Calculated properties

PET-OMat-S (machine-learned potential) predicts that InGa<sub>3</sub>BBi<sub>5</sub> [No. 160] (on the lattice of InGa3BSb5) (remark: without LO-TO splitting) has a maximum zone-center phonon frequency (no LO-TO splitting) of 488 cm^-1.
r²SCAN gives NaGeP [No. 160] an electron effective mass of 0.29 m_0.
HSE gives WIn<sub>6</sub>O<sub>12</sub> [No. 148] (-2.4% uniaxial strain along [0001]) a calculated E<sub>g</sub> (direct) of 3.813 eV.
GGA-PBEsol predicts that Cd2GeS4 [I-4] has a Voigt–Reuss–Hill shear modulus of 18.79 GPa, a modulus of elasticity (Hill average) of 47.85 GPa, an elastic constant C<sub>11</sub> of 57.55 GPa, an elastic constant C<sub>12</sub> of 37.42 GPa and an elastic constant C<sub>13</sub> of 23.78 GPa.